First-principles data

| Formula | Symmetry | Method | Result | lab value |
|---|---|---|---|---|
| As₂S₃ (arsenious sulfide) | Pnma | PBE+D3(BJ) | D_calc 3.934 g cm⁻³; mean NN distance 2.316 Å; a 11.05 Å; lattice parameter b 3.556 Å; length of lattice vector c 10.57 Å; As–neighbour distance averaged over the 3 closest atoms 2.394 Å | As2S3 (auripigment (orpiment), P21/c): density = 3.49 g/cm³ |
| Pb4TeS3 | Pm-3m | DFT-PBEsol | D_calc 7.820 g cm⁻³; mean NN distance 3.034 Å; a 6.069 Å; S–neighbour distance averaged over the 6 closest atoms 3.034 Å; Te–neighbour distance averaged over the 6 closest atoms 3.034 Å | - |
| Li₂Ag₄ZnGa | P4/mmm | DFT-PBEsol | D_calc 7.997 g cm⁻³; mean NN distance 2.691 Å; Ga–neighbour distance averaged over the 8 closest atoms 2.702 Å; Zn–neighbour distance averaged over the 8 closest atoms 2.687 Å | - |
| Li₂In₂TaNb₃N₈ | C222 | DFT-PBEsol | D_calc 7.996 g cm⁻³; mean NN distance 2.137 Å; a 6.172 Å; lattice parameter b 8.865 Å; length of lattice vector c 6.189 Å; Ta–neighbour distance averaged over the 6 closest atoms 2.140 Å | - |
| ordered Zn₀.₇₅Cd₀.₂₅O | Pm3̄m | DFT-PBEsol | D_calc 7.194 g cm⁻³; mean NN distance 2.207 Å; a 4.414 Å; Cd–neighbour distance averaged over the 6 closest atoms 2.207 Å; Zn–neighbour distance averaged over the 6 closest atoms 2.207 Å | - |
| Sn2SiGeO8 | Immm | DFT-PBE | D_calc 6.040 g cm⁻³; mean NN distance 1.881 Å; a 6.068 Å; lattice parameter b 6.433 Å; length of lattice vector c 6.566 Å; Si–neighbour distance averaged over the 6 closest atoms 1.847 Å | - |
| HfZrSn₂O₈ | I4̄ | DFT-PBE | D_calc 7.517 g cm⁻³; a 5.121 Å; length of lattice vector c 10.70 Å; Hf–neighbour distance averaged over the 4 closest atoms 2.129 Å; Sn–neighbour distance averaged over the 4 closest atoms 2.007 Å | - |
| W₂MoGe₆ | C222 | DFT-PBEsol | D_calc 11.12 g cm⁻³; mean NN distance 2.639 Å; a 4.785 Å; lattice parameter b 8.309 Å; length of lattice vector c 6.754 Å; Ge–neighbour distance averaged over the 10 closest atoms 2.716 Å | - |
| CdZnGeO₄ | Pmma | DFT-PBEsol | D_calc 6.347 g cm⁻³; mean NN distance 1.951 Å; a 6.042 Å; lattice parameter b 3.111 Å; length of lattice vector c 8.753 Å; Ge–neighbour distance averaged over the 6 closest atoms 1.969 Å | - |
| Ga₃Al₂BAsSb₅ | Cm | DFT (LDA) | D_calc 5.285 g cm⁻³; mean NN distance 2.448 Å; a 21.48 Å; lattice parameter b 4.130 Å; length of lattice vector c 7.182 Å; conventional-cell β 109.2 ° | - |
| ordered Sr₀.₅Ca₀.₅Mg₂ | P6₃mc | DFT-PBEsol | D_calc 2.146 g cm⁻³; mean NN distance 3.272 Å; a 6.335 Å; length of lattice vector c 10.02 Å; Ca–neighbour distance averaged over the 16 closest atoms 3.714 Å; Sr–neighbour distance averaged over the 16 closest atoms 3.714 Å | - |
| Al₅InAs₄Sb₂ | C222 | DFT-PBEsol | D_calc 4.256 g cm⁻³; mean NN distance 2.521 Å; a 5.909 Å; lattice parameter b 17.72 Å; length of lattice vector c 5.909 Å; In–neighbour distance averaged over the 4 closest atoms 2.635 Å | - |